Computed values

trigonal InAl<sub>5</sub>As<sub>4</sub>P<sub>2</sub> [#156] | PET-OMAD-S (machine-learned potential) | lowest ω<sub>opt</sub>(Γ) (< 0 if imaginary): 39.00 cm⁻¹ | direction-averaged lattice contribution to the thermal conductivity at 300 K: 27.05 W m⁻¹ K⁻¹ | 300 K lattice thermal conductivity (LTC) transverse to the c axis: 31.62 W m⁻¹ K⁻¹ | phonon thermal conductivity along the c-axis at 300 K: 17.90 W m⁻¹ K⁻¹ | isotropic average of the lattice thermal conductivity tensor at 300 K in the absence of isotopic disorder: 27.08 W m⁻¹ K⁻¹
orthorhombic AlInAsBi [#25], lattice parameters set to AlInSbBi values | PET-MAD-S 1.6 (machine-learned potential) | lowest ω<sub>opt</sub>(Γ) (< 0 if imaginary): 56.89 cm⁻¹
MgSiO3 [R32], at 6 GPa | r²SCAN | lowest ω<sub>opt</sub>(Γ) (< 0 if imaginary): 246.5 cm⁻¹ | direction-averaged lattice contribution to the thermal conductivity at 300 K: 23.52 W m⁻¹ K⁻¹ | 300 K lattice thermal conductivity (LTC) transverse to the c axis: 21.17 W m⁻¹ K⁻¹ | phonon thermal conductivity along the c-axis at 300 K: 28.23 W m⁻¹ K⁻¹ | isotropic average of the lattice thermal conductivity tensor at 300 K in the absence of isotopic disorder: 23.86 W m⁻¹ K⁻¹ [experiment: MgSiO3 (enstatite, Pbca) at ambient pressure: thermal conductivity = 4.34 W/(m K) (293 K), thermal conductivity = 4.5 W/(m K) (298 K, average of literature measurements, mostly 20-35 C)]
monoclinic K<sub>3</sub>RbGe<sub>2</sub>As<sub>4</sub> [#8], under uniaxial strain of +2% in the [100] direction | r²SCAN | lowest ω<sub>opt</sub>(Γ) (< 0 if imaginary): 60.24 cm⁻¹
monoclinic Rb<sub>2</sub>LiAgThO<sub>4</sub> [#8] | MACE-MPA-0 (machine-learned potential) | lowest ω<sub>opt</sub>(Γ) (< 0 if imaginary): 50.34 cm⁻¹
orthorhombic BaSnZnSb<sub>2</sub> [#36], P = 1 GPa | GGA-PBEsol | lowest ω<sub>opt</sub>(Γ) (< 0 if imaginary): 38.75 cm⁻¹
trigonal RbCaSbI<sub>6</sub> [#149] | GGA-PBEsol | lowest ω<sub>opt</sub>(Γ) (< 0 if imaginary): 11.20 cm⁻¹
Ca2MnO3 [Immm] | PET-OMat-S (machine-learned potential) | lowest ω<sub>opt</sub>(Γ) (< 0 if imaginary): 103.9 cm⁻¹
orthorhombic Sr<sub>2</sub>IrCuN<sub>2</sub> [#47] | r²SCAN (remark: doubtful) | lowest ω<sub>opt</sub>(Γ) (< 0 if imaginary): 70.86 cm⁻¹
rhombohedral AuAgBr<sub>6</sub> [#148] | PET-MAD-S 1.6 (machine-learned potential) | lowest ω<sub>opt</sub>(Γ) (< 0 if imaginary): 33.66 cm⁻¹
orthorhombic V<sub>2</sub>PtSi<sub>2</sub> [#71] | GGA-PBEsol | lowest ω<sub>opt</sub>(Γ) (< 0 if imaginary): 110.4 cm⁻¹
monoclinic GaAl<sub>4</sub>BP<sub>6</sub> [#8] | r²SCAN | lowest ω<sub>opt</sub>(Γ) (< 0 if imaginary): 91.12 cm⁻¹ | average electronic part of the relative permittivity: 8.334 | static refractive index n(0) averaged over directions: 2.887
trigonal Zr<sub>6</sub>N [#162] | GGA-PBEsol | lowest ω<sub>opt</sub>(Γ) (< 0 if imaginary): 96.35 cm⁻¹ | ab-plane electron-phonon resistivity at 300 K: 101.3 μΩ cm | phonon contribution to the c-axis resistivity at 300 K: 85.84 μΩ cm | total EPC strength λ: 0.881 | electron mean free path at 300 K: 2.758 nm
trigonal Ga<sub>3</sub>AlP<sub>2</sub>Sb<sub>2</sub> [#156], under uniaxial strain of -1% in the [11-20] direction | PET-OMat-S (machine-learned potential) | lowest ω<sub>opt</sub>(Γ) (< 0 if imaginary): 35.75 cm⁻¹
trigonal MgZnO<sub>2</sub> [#164], under uniaxial strain of -0.5% in the [0001] direction | GGA-PBEsol | lowest ω<sub>opt</sub>(Γ) (< 0 if imaginary): 83.01 cm⁻¹ | direction-averaged lattice contribution to the thermal conductivity at 300 K: 6.372 W m⁻¹ K⁻¹ | 300 K lattice thermal conductivity (LTC) transverse to the c axis: 7.641 W m⁻¹ K⁻¹ | phonon thermal conductivity along the c-axis at 300 K: 3.836 W m⁻¹ K⁻¹ | isotropic average of the lattice thermal conductivity tensor at 300 K in the absence of isotopic disorder: 6.496 W m⁻¹ K⁻¹
Hf2PtSe3STe2 [Cm] | SevenNet-l3i5+D3(BJ) (machine-learned potential) | lowest ω<sub>opt</sub>(Γ) (< 0 if imaginary): 36.51 cm⁻¹